Crystal, Symmetry, System, Method, Remark, Photon energy at α = 1 × 10⁴ cm⁻¹ [eV]
O8SnTi3, #3, -, "r2SCAN with independent particles and HSE06's gap, where absorption reaches 1 per μm", "by direct transitions alone, 0.27 eV above the indirect gap", 4.29
Be2TeSe, I-42d, -, "r2SCAN with independent particles and HSE06's gap, where absorption reaches 1 per μm", 1.19 eV above the gap, 4.14
SrCaYBiO6, P-1, "gap: own, wavelength: 589, thickness: 500", "r2SCAN with independent particles and r2SCAN's gap, where absorption reaches 1 per μm", "by direct transitions alone, 0.40 eV above the indirect gap", 3.15
LuNaO2, #166, "gap: own, wavelength: 589, thickness: 500", "r2SCAN with independent particles and r2SCANh's gap, where absorption reaches 1 per μm", -, 5.42
clinokurchatovite (B2CaMgO5), -, "gap: HSE06, wavelength: 589, thickness: 500", "r2SCAN with independent particles and HSE06's gap, where absorption reaches 1 per μm", 0.53 eV above the gap, 7.82
Be4CdTe5, #82, "gap: HSE06, wavelength: 589, thickness: 500", "r2SCAN with independent particles and HSE06's gap, where absorption reaches 1 per μm", "by direct transitions alone, 0.63 eV above the indirect gap", 3.43
CsF7Sb2, #15, "gap: HSE06, wavelength: 589, thickness: 500", "r2SCAN with independent particles and HSE06's gap, where absorption reaches 1 per μm", 0.44 eV above the gap, 6.09
LiNbO2, P63/mmc, "gap: HSE06, wavelength: 800, thickness: 500", "r2SCAN with independent particles and HSE06's gap, where absorption reaches 1 per μm", -, 2.44